SnInAu2Ba in #119, (100) surface plane, 9.3 Å film / DFT-PBEsol / workfunction: 3.84 eV
ordered AgInTe0.25Se1.75 in #1 / DFT-r2SCAN / mean Se–neighbor distance (4 nearest neighbors): 2.653 Å
Hf2NiP in P21/m, (010) surface, 5.3 Å film / DFT-r2SCAN / workfunction: 3.62 eV
ordered Mg0.4Cd0.4Zn0.2S in #44, (100) surface plane, 6.0 Å film / DFT-HSE06 / electron affinity: 3.41 eV
ordered HfAs0.5P0.5 in #160 / DFT-HSE06 / average DOS within approximately ±0.4 eV of the Fermi level: 0.135 states/eV per atom
NiIr2 in #71, (010) surface plane, 12.9 Å film / DFT-HSE06 / workfunction: 5.68 eV
MgB2F8 in #12, two-dimensional crystal, 1 layer / HSE12s / calculated minimum vertical band gap: 11.34 eV
BaMgAgGe2 in I-4m2, (100) surface, 6.8 Å film / DFT-r2SCAN / average DOS within approximately ±0.2 eV of the Fermi level: 0.453 states/eV per atom
AlPt2Mn, (110)-oriented film, about 12 Å thick / DFT-HSE06 (remark: not the ground state) / workfunction: 4.67 eV
ordered Mg0.25Cd0.75Se0.25Te0.75 in #8 / DFT-HSE06 / calculated E_g: 1.63 eV
Mg5S3Se2 in Immm / DFT (LDA) / calculated E_g: 1.80 eV
AuK3Br2 in #71 / DFT-PBEsol / K_0: 14 GPa
BiLa4Sb2Te in #2 / DFT-PBEsol / average DOS within approximately ±0.4 eV of the Fermi level: 0.345 states/eV per atom
Ga4Co5Mg in #123 / DFT-PBEsol / lowest optical phonon frequency at Γ (imaginary shown as negative): 79.90 cm-1
SnAu5 in #155, gold-site hafnium (next to 10 Au and 2 Sn), 1 in 20 / DFT-r2SCAN / a-axis length: 5.167 Å / c-axis lattice parameter: 14.39 Å / average distance from the dopant site to its 12 nearest neighbors: 2.950 Å / relative change in mean atomic volume: 1.000 %
SnCdTlKTe4 in #23, (010) surface plane, 12.6 Å film / HSEsol / electron affinity: 4.05 eV
ZrYGe in #139, germanium-site arsenic, 1 in 10 / GAM (remark: doubtful: it includes the strain energy of another functional's geometry) / substitution energy: -0.53 eV
FeMgC2O6 in #148, iron-site aluminum, 1 in 4 / HSE12 / average DOS within approximately ±0.4 eV of the Fermi level: 0.078 states/eV per atom / spin polarisation of the electronic states near the Fermi level: -99.72 % / net μ_spin per cell: 11 μ_B / largest on-site spin moment: 3.469 μ_B
ordered Ga0.5Al0.5Sb in #122, (110) surface plane, 4.3 Å film / DFT-HSE06 / ⟨d_NN⟩: 2.610 Å / distance between the top and bottom atomic planes of the slab: 2.752 Å / smallest interatomic separation: 2.605 Å
GaSi3C3N in Pm, neutral Ga vacancy, 32-atom cell, from the pure elements / optB86b-vdW (remark: doubtful: it includes the strain energy of another functional's geometry) / ΔE_f: 5.85 eV
silver thiophosphate in #31, sulfur-site iodine (site 2 of 3), 1 in 16 / MACE-MPA-0 (machine-learned potential) / substitution energy: 0.43 eV
ZnGeN2 in R3m, (11-20) surface, 4.8 Å film / DFT-r2SCAN / electron affinity: 4.98 eV
PbSnSSe in R3m, neutral Sn vacancy (next to 6 Se), 32-atom cell / DFT-HSE06 / calculated energy of the lowest unoccupied state relative to the highest occupied state: 0.000 eV
WNb3CN3 in #156, (11-20) surface plane, 7.3 Å film / BEEF-vdW / workfunction: 4.42 eV